Computed values

Al2SeS (R3m) | PBEsol | calculated Eg (direct): 2.308 eV